Calculated properties

Compound; Case; Theory; Remark; Dipole potential step (upper vacuum relative to lower vacuum) [mV]; out-of-plane 2D polarisation (positive upwards) [pC/m]
4L WS2 with the stacking sequence AbA/BcB/CaC/AcA; bottom-up stacking notation, uppercase anions; HSE06-D3(BJ) on r2SCAN+rVV10 geometries; not checked against measurements; -97.9; -0.867
5-ML MoS2 with AbA/BaB/AcA/CbC/BcB interlayer registry; bottom-up stacking notation, uppercase anions; HSE06-D3(BJ) on r2SCAN+rVV10 geometries; not checked against measurements; -103.9; -0.920